Relaxed structures from a DFT study of Li on Zn's site at the perfect screw dislocation in ZnS (F-43m)

They can include metastable forms and reference structures, such as a clean host or a free molecule. Learned potentials proposed many of the starting structures, and made any amorphous part.

The defect in the dipole's cell (LiS288Zn287, net moment 1 μB), relaxed in r2SCAN:
576
Lattice="20.1315 -18.6379 1.9058 19.5898 18.6379 -1.9058 0 0 15.2456" pbc="T T T"
Zn 13.943 9.66 -0.687
Zn 27.185 9.739 -0.745
Zn 24.979 6.633 -0.639
S 24.979 8.968 -0.6
S 13.944 11.985 -0.641
S 22.779 5.846 -0.528
Zn 18.36 6.575 -0.524
S 18.361 8.908 -0.54
Zn 20.557 9.704 -0.511
S 20.548 12.036 -0.402
Zn 16.132 12.775 -0.448
Zn 22.742 12.832 -0.435
S 16.095 15.098 -0.204
S 22.697 15.162 -0.211
Zn 18.273 15.904 -0.145
S 1.879 -0.384 0.159
Zn 37.162 0.35 0.237
Zn 4.058 0.426 0.213
Zn 25.159 -2.67 0.279
S 34.982 -0.456 0.318
Zn 11.921 -2.743 0.402
S 8.471 -0.35 0.409
S 4.029 2.75 0.443
S 29.643 -3.416 0.539
Li 30.457 0.294 0.55
Zn 32.674 3.442 0.644
Zn 6.219 3.538 0.619
S 6.223 5.866 0.668
Zn 29.646 -5.745 0.772
S 32.717 5.79 0.787
S 30.515 2.676 0.879
Zn 8.431 6.615 0.888
Zn 10.628 9.729 0.947
Zn 28.297 6.609 1.03
Zn 9.794 -5.765 1.127
S 10.655 2.682 1.069
S 12.85 5.786 1.124
S 28.289 8.95 1.134
Zn 10.636 0.354 1.161
S 15.054 8.887 1.231
S 7.592 -6.559 1.306
Zn 12.864 3.448 1.274
Zn 26.092 3.531 1.319
S 26.086 5.865 1.252
Zn 15.054 6.555 1.284
Zn 23.868 9.734 1.322
S 9.809 -3.431 1.361
S 19.473 5.813 1.389
Zn 21.67 6.609 1.379
S 21.669 8.942 1.388
Zn 17.252 9.673 1.362
S 23.861 12.068 1.449
Zn 31.746 -2.675 1.47
S 17.287 2.683 1.452
S 23.894 2.746 1.482
Zn 19.481 3.481 1.503
S 17.245 12.003 1.453
Zn 19.435 12.801 1.516
Zn 5.292 -2.666 1.632
S 15.132 -0.456 1.575
S 28.3 -0.34 1.628
Zn 17.319 0.353 1.666
Zn 23.928 0.421 1.714
S 19.392 15.128 1.737
Zn 21.576 15.935 1.723
S 21.742 -0.385 1.754
S 19.662 -3.51 2.064
Zn 15.257 -2.762 2.078
Zn 21.849 -2.705 2.085
S 5.168 -0.359 2.101
S 38.299 -0.417 2.109
Zn 0.761 0.391 2.085
S 26.261 -3.468 2.234
Zn 19.743 -15.158 2.316
S 17.516 -6.634 2.35
Zn 19.707 -5.837 2.291
S 13.085 -3.556 2.313
Zn 28.412 -2.58 2.282
Zn 33.774 0.313 2.264
Zn 7.338 0.449 2.317
S 17.553 -15.957 2.363
S 19.741 -12.826 2.427
Zn 21.935 -12.03 2.441
S 21.936 -9.698 2.426
Zn 17.523 -8.965 2.448
S 24.124 -6.578 2.363
Zn 15.324 -12.083 2.531
Zn 24.134 -8.908 2.494
Zn 26.325 -5.794 2.475
S 31.619 -0.495 2.467
S 33.826 2.656 2.507
S 7.334 2.767 2.536
S 15.328 -9.749 2.58
Zn 13.105 -5.873 2.555
S 28.559 -9.688 2.683
S 30.756 -6.575 2.724
Zn 31.6 6.577 2.716
Zn 29.416 3.476 2.771
S 9.54 5.818 2.823
Zn 10.902 -8.921 2.865
Zn 9.537 3.483 2.929
S 29.396 5.824 2.912
S 11.736 8.921 2.882
S 10.902 -6.583 2.987
Zn 11.744 6.585 3.001
Zn 32.955 -5.851 3.145
Zn 13.942 9.669 3.118
Zn 27.185 9.741 3.066
Zn 6.473 -5.788 3.244
S 11.809 -0.519 3.219
S 13.971 2.654 3.212
S 27.195 2.777 3.22
S 16.164 5.781 3.205
Zn 24.978 6.635 3.17
S 24.978 8.969 3.213
S 13.94 11.999 3.157
Zn 16.169 3.447 3.336
S 22.779 5.847 3.284
Zn 18.361 6.575 3.287
S 18.362 8.908 3.27
Zn 20.558 9.703 3.3
S 32.932 -3.534 3.372
Zn 8.592 -2.621 3.421
Zn 13.985 0.312 3.432
S 20.593 2.717 3.423
Zn 22.786 3.515 3.382
S 20.55 12.035 3.409
Zn 16.132 12.778 3.358
Zn 22.744 12.832 3.376
S 6.423 -3.449 3.489
Zn 27.166 0.45 3.459
Zn 35.103 -2.753 3.618
S 18.443 -0.417 3.603
Zn 20.63 0.389 3.638
S 16.097 15.102 3.597
S 22.699 15.162 3.599
S 24.999 -0.363 3.656
Zn 18.278 15.905 3.662
Zn 18.55 -2.736 3.949
S 16.37 -3.542 4.003
S 22.958 -3.481 4.023
S 1.879 -0.384 3.967
Zn 4.059 0.426 4.024
Zn 37.162 0.356 4.038
Zn 25.145 -2.67 4.091
S 34.975 -0.448 4.113
S 20.859 -15.92 4.209
S 20.816 -6.605 4.21
Zn 23.01 -5.809 4.247
Zn 11.921 -2.743 4.213
S 8.472 -0.35 4.22
Zn 16.427 -15.193 4.288
Zn 23.049 -15.121 4.258
S 23.047 -12.791 4.349
Zn 18.628 -12.065 4.34
Zn 20.826 -8.936 4.325
Zn 16.407 -5.867 4.252
S 29.657 -3.426 4.347
S 4.029 2.749 4.254
S 16.433 -12.857 4.421
S 18.631 -9.731 4.352
S 25.248 -9.671 4.417
S 14.217 -6.65 4.449
S 27.449 -6.562 4.412
Zn 32.708 3.439 4.44
Zn 6.219 3.537 4.43
Zn 25.244 -12.003 4.465
Zn 14.216 -8.98 4.499
Zn 30.507 0.332 4.469
S 6.223 5.864 4.479
Zn 27.453 -8.897 4.562
Zn 29.648 -5.752 4.586
S 32.707 5.781 4.596
S 12.009 -9.72 4.741
S 30.507 2.671 4.658
Zn 8.431 6.612 4.7
Zn 28.292 6.614 4.839
Zn 10.629 9.722 4.759
Zn 9.794 -5.765 4.939
S 10.656 2.682 4.88
S 12.85 5.785 4.934
S 28.288 8.952 4.948
Zn 10.637 0.354 4.973
S 15.053 8.889 5.036
S 7.591 -6.558 5.119
Zn 12.865 3.448 5.085
Zn 26.082 3.542 5.122
S 26.081 5.873 5.068
Zn 15.053 6.557 5.092
Zn 23.867 9.734 5.135
S 9.809 -3.431 5.173
S 19.472 5.814 5.202
Zn 21.669 6.609 5.191
S 21.668 8.943 5.2
Zn 17.251 9.674 5.171
Zn 31.768 -2.727 5.282
S 17.286 2.683 5.264
S 23.889 2.751 5.297
Zn 19.481 3.482 5.315
S 17.244 12.005 5.26
S 23.86 12.069 5.262
Zn 19.436 12.802 5.325
Zn 5.294 -2.666 5.442
S 15.132 -0.456 5.388
S 28.337 -0.338 5.356
Zn 17.319 0.352 5.479
Zn 23.91 0.427 5.54
S 19.395 15.129 5.544
Zn 21.579 15.935 5.533
S 21.732 -0.385 5.573
S 19.659 -3.511 5.878
Zn 15.257 -2.762 5.89
Zn 21.844 -2.705 5.9
S 5.17 -0.359 5.91
S 38.299 -0.415 5.911
Zn 0.763 0.392 5.893
S 26.278 -3.452 6.041
Zn 19.744 -15.156 6.127
Zn 19.704 -5.839 6.103
S 13.085 -3.557 6.125
Zn 28.447 -2.607 6.101
Zn 33.833 0.311 6.073
Zn 7.34 0.449 6.128
S 17.552 -15.953 6.173
S 19.741 -12.825 6.239
S 21.938 -9.696 6.238
S 17.514 -6.637 6.161
S 24.129 -6.572 6.174
Zn 15.319 -12.088 6.341
Zn 21.936 -12.028 6.253
Zn 17.52 -8.969 6.259
Zn 24.136 -8.904 6.305
Zn 26.331 -5.786 6.285
S 31.657 -0.51 6.279
S 33.825 2.653 6.317
S 7.334 2.766 6.347
S 15.324 -9.754 6.391
Zn 13.105 -5.873 6.367
S 28.559 -9.691 6.495
S 30.76 -6.583 6.536
Zn 31.602 6.576 6.529
Zn 29.399 3.473 6.601
S 9.539 5.816 6.635
Zn 10.902 -8.921 6.676
Zn 9.537 3.481 6.741
S 29.399 5.813 6.715
S 11.737 8.915 6.695
S 10.902 -6.584 6.799
Zn 11.744 6.581 6.813
Zn 13.944 9.658 6.93
Zn 27.184 9.741 6.879
Zn 32.961 -5.866 6.96
S 11.808 -0.519 7.031
S 13.97 2.654 7.024
S 27.193 2.769 7.02
S 16.161 5.783 7.016
Zn 24.975 6.638 6.986
S 24.977 8.971 7.027
S 13.947 11.984 6.967
Zn 6.472 -5.787 7.057
Zn 16.168 3.448 7.147
S 22.777 5.85 7.098
Zn 18.359 6.576 7.098
S 18.358 8.91 7.081
Zn 20.555 9.705 7.112
S 32.943 -3.551 7.182
Zn 8.591 -2.622 7.233
Zn 13.985 0.312 7.244
S 20.592 2.718 7.237
Zn 22.784 3.519 7.197
S 20.545 12.037 7.221
Zn 16.136 12.771 7.171
Zn 22.74 12.833 7.189
S 6.422 -3.449 7.302
Zn 27.208 0.449 7.253
Zn 35.114 -2.762 7.43
S 18.441 -0.417 7.418
S 16.109 15.095 7.406
S 22.695 15.163 7.413
S 25.032 -0.359 7.453
Zn 20.627 0.391 7.457
Zn 18.286 15.903 7.473
S 16.369 -3.543 7.815
S 22.967 -3.477 7.833
Zn 18.55 -2.736 7.762
S 1.884 -0.383 7.773
Zn 4.063 0.426 7.833
Zn 37.179 0.355 7.849
Zn 25.155 -2.667 7.902
S 34.997 -0.457 7.921
S 20.86 -15.92 8.02
S 20.818 -6.603 8.021
Zn 11.921 -2.744 8.025
S 8.47 -0.35 8.032
Zn 16.43 -15.192 8.101
Zn 23.05 -15.12 8.069
Zn 20.826 -8.935 8.136
Zn 16.406 -5.868 8.063
Zn 23.012 -5.806 8.058
S 4.03 2.75 8.065
S 16.431 -12.857 8.231
S 23.047 -12.79 8.161
Zn 18.627 -12.064 8.151
S 18.631 -9.731 8.163
S 25.248 -9.671 8.228
S 27.451 -6.56 8.222
S 29.664 -3.43 8.158
Zn 6.219 3.537 8.242
Zn 25.244 -12.002 8.277
Zn 14.215 -8.982 8.31
S 14.216 -6.652 8.261
Zn 30.497 0.353 8.329
Zn 32.72 3.442 8.258
S 6.223 5.864 8.291
Zn 27.453 -8.896 8.373
Zn 29.653 -5.759 8.396
S 32.71 5.782 8.409
S 30.512 2.681 8.47
Zn 8.43 6.612 8.511
S 12.008 -9.724 8.551
Zn 28.294 6.607 8.649
Zn 10.629 9.718 8.57
S 10.655 2.681 8.692
S 12.849 5.784 8.747
Zn 9.794 -5.765 8.751
Zn 10.636 0.353 8.784
S 28.289 8.946 8.757
S 7.591 -6.558 8.931
Zn 12.864 3.447 8.897
Zn 26.087 3.535 8.937
S 26.085 5.865 8.877
Zn 15.053 6.555 8.905
S 15.052 8.887 8.852
Zn 23.865 9.735 8.948
S 9.809 -3.431 8.985
S 19.47 5.815 9.013
Zn 21.667 6.611 9.005
S 21.666 8.944 9.012
Zn 17.249 9.674 8.985
Zn 31.784 -2.737 9.091
S 17.286 2.684 9.076
S 23.895 2.748 9.107
Zn 19.48 3.483 9.128
S 17.241 12.004 9.078
S 23.858 12.069 9.073
Zn 19.431 12.803 9.14
S 15.131 -0.456 9.2
S 28.342 -0.349 9.161
Zn 5.29 -2.666 9.255
Zn 17.317 0.354 9.292
Zn 23.935 0.424 9.345
Zn 21.573 15.936 9.348
S 21.749 -0.383 9.382
S 19.389 15.13 9.364
S 19.664 -3.509 9.688
Zn 15.256 -2.762 9.702
Zn 21.851 -2.703 9.711
S 5.167 -0.359 9.723
S 38.319 -0.416 9.716
Zn 0.777 0.394 9.702
Zn 19.746 -15.155 9.94
Zn 19.707 -5.837 9.914
S 13.084 -3.557 9.937
S 26.286 -3.451 9.851
Zn 28.465 -2.629 9.93
Zn 33.854 0.309 9.879
Zn 7.338 0.448 9.94
S 17.554 -15.955 9.984
S 21.938 -9.695 10.049
S 17.516 -6.636 9.973
S 24.13 -6.571 9.984
S 19.741 -12.824 10.05
Zn 21.936 -12.027 10.064
Zn 17.521 -8.967 10.071
Zn 24.136 -8.903 10.117
Zn 26.332 -5.785 10.096
S 31.686 -0.525 10.061
S 33.83 2.65 10.13
Zn 15.322 -12.086 10.155
S 15.325 -9.753 10.203
Zn 13.105 -5.874 10.178
S 7.334 2.766 10.159
S 28.558 -9.692 10.306
S 30.761 -6.589 10.347
Zn 31.606 6.576 10.345
Zn 29.405 3.475 10.431
S 9.539 5.816 10.446
Zn 10.902 -8.923 10.487
S 29.402 5.813 10.527
S 11.735 8.917 10.508
S 10.902 -6.586 10.61
Zn 9.537 3.481 10.552
Zn 11.743 6.582 10.626
Zn 13.943 9.66 10.746
Zn 27.184 9.739 10.688
Zn 32.967 -5.887 10.77
S 11.808 -0.519 10.842
S 13.969 2.654 10.835
S 27.201 2.763 10.833
S 16.161 5.782 10.828
Zn 24.977 6.633 10.797
S 24.978 8.967 10.836
S 13.94 11.985 10.792
Zn 6.471 -5.787 10.868
S 22.778 5.848 10.907
Zn 18.359 6.576 10.911
S 18.359 8.909 10.894
Zn 20.555 9.705 10.924
S 32.967 -3.576 10.974
Zn 8.59 -2.621 11.045
S 20.595 2.718 11.046
Zn 16.167 3.448 10.959
Zn 22.788 3.516 11.008
S 20.546 12.037 11.033
Zn 16.128 12.775 10.988
Zn 22.74 12.833 11
S 6.421 -3.449 11.113
Zn 13.983 0.312 11.056
Zn 27.23 0.444 11.081
Zn 35.13 -2.764 11.238
S 18.447 -0.415 11.227
S 16.091 15.097 11.235
S 22.695 15.163 11.224
S 25.049 -0.36 11.266
Zn 20.635 0.39 11.264
Zn 18.269 15.904 11.292
S 16.371 -3.542 11.626
S 22.972 -3.475 11.644
Zn 18.552 -2.734 11.572
S 1.88 -0.383 11.592
Zn 4.059 0.426 11.647
Zn 25.163 -2.67 11.715
S 35.039 -0.459 11.709
Zn 37.207 0.359 11.653
S 20.863 -15.918 11.831
S 20.82 -6.602 11.832
Zn 11.921 -2.744 11.836
S 8.47 -0.35 11.844
Zn 16.435 -15.193 11.915
Zn 23.052 -15.118 11.88
Zn 20.827 -8.934 11.948
Zn 16.407 -5.867 11.875
Zn 23.014 -5.804 11.869
S 4.029 2.75 11.877
S 16.432 -12.857 12.044
S 23.048 -12.789 11.972
Zn 18.628 -12.063 11.963
S 18.632 -9.73 11.974
S 25.248 -9.67 12.039
S 27.449 -6.562 12.033
S 29.671 -3.435 11.962
Zn 25.245 -12.001 12.088
Zn 14.216 -8.981 12.122
S 14.217 -6.651 12.072
Zn 32.726 3.436 12.08
Zn 6.219 3.537 12.053
S 6.223 5.865 12.102
Zn 27.453 -8.896 12.184
Zn 29.65 -5.759 12.204
Zn 30.539 0.35 12.159
S 32.711 5.779 12.223
S 30.519 2.677 12.292
Zn 8.43 6.612 12.322
S 12.009 -9.724 12.363
Zn 10.626 9.724 12.382
S 10.655 2.682 12.503
Zn 28.294 6.609 12.462
Zn 9.794 -5.765 12.561
Zn 10.635 0.354 12.596
S 12.849 5.785 12.559
S 28.289 8.948 12.567
S 7.591 -6.559 12.741
Zn 12.864 3.448 12.709
S 26.086 5.86 12.687
Zn 15.053 6.555 12.718
S 15.053 8.886 12.666
S 9.808 -3.432 12.796
Zn 26.096 3.528 12.757
S 19.471 5.814 12.824
Zn 21.669 6.61 12.815
S 21.668 8.943 12.822
Zn 17.249 9.674 12.798
Zn 23.867 9.734 12.758
Zn 31.839 -2.749 12.863
S 17.286 2.684 12.887
S 23.899 2.747 12.917
Zn 19.481 3.482 12.938
S 17.242 12.003 12.889
S 23.86 12.068 12.884
S 15.132 -0.455 13.01
S 28.368 -0.334 12.998
Zn 19.432 12.802 12.952
Zn 5.29 -2.665 13.067
Zn 17.318 0.353 13.101
S 21.753 -0.383 13.191
Zn 23.941 0.422 13.155
S 19.389 15.129 13.174
Zn 21.573 15.935 13.159
S 19.665 -3.508 13.499
Zn 15.257 -2.762 13.513
Zn 21.852 -2.703 13.52
S 5.168 -0.359 13.536
S 38.302 -0.416 13.545
Zn 0.764 0.39 13.522
Zn 19.707 -5.836 13.725
S 13.085 -3.556 13.748
S 26.294 -3.446 13.664
Zn 28.477 -2.615 13.73
Zn 33.888 0.295 13.656
S 17.559 -15.952 13.797
Zn 19.748 -15.153 13.752
S 17.517 -6.635 13.784
S 24.132 -6.568 13.796
S 31.783 -0.609 13.775
Zn 7.338 0.449 13.752
S 19.743 -12.822 13.861
Zn 21.938 -12.026 13.875
S 21.94 -9.693 13.86
Zn 17.522 -8.967 13.883
Zn 24.138 -8.901 13.928
Zn 26.334 -5.78 13.907
S 33.829 2.64 13.95
Zn 15.322 -12.087 13.968
S 15.325 -9.753 14.014
Zn 13.105 -5.873 13.989
S 7.334 2.767 13.971
S 28.557 -9.692 14.117
S 30.753 -6.582 14.161
Zn 31.605 6.578 14.159
Zn 10.902 -8.922 14.299
Zn 29.424 3.477 14.288
S 9.539 5.817 14.258
S 29.4 5.822 14.336
S 11.735 8.92 14.319
S 10.903 -6.584 14.421
Zn 9.537 3.482 14.364
Zn 11.743 6.585 14.437
Zn 32.957 -5.874 14.595
S 13.97 2.654 14.647
S 16.162 5.782 14.64
Zn 6.472 -5.788 14.679
S 11.808 -0.519 14.654
S 27.203 2.758 14.651
S 32.931 -3.57 14.836
Zn 16.168 3.448 14.77
Zn 22.789 3.515 14.817
S 6.422 -3.449 14.924
Zn 8.591 -2.621 14.856
Zn 13.984 0.312 14.866
Zn 27.241 0.435 14.939
S 20.594 2.717 14.856
S 18.445 -0.416 15.036
Zn 35.091 -2.761 15.066
S 25.045 -0.361 15.077
Zn 20.632 0.39 15.071
S 16.371 -3.541 15.437
Zn 18.552 -2.735 15.382
S 22.968 -3.477 15.454
S 20.861 -15.92 15.644
S 20.819 -6.602 15.644
Zn 16.425 -15.195 15.727
Zn 23.05 -15.12 15.692
Zn 16.408 -5.866 15.686
Zn 23.013 -5.806 15.68
S 23.048 -12.79 15.783
Zn 18.628 -12.064 15.774
S 18.632 -9.73 15.785
Zn 20.827 -8.934 15.759
S 27.448 -6.559 15.845
S 16.434 -12.858 15.855
Zn 25.245 -12.002 15.899
S 25.249 -9.67 15.85
Zn 14.217 -8.979 15.934
S 14.217 -6.65 15.883
Zn 27.453 -8.894 15.995
S 12.01 -9.72 16.174
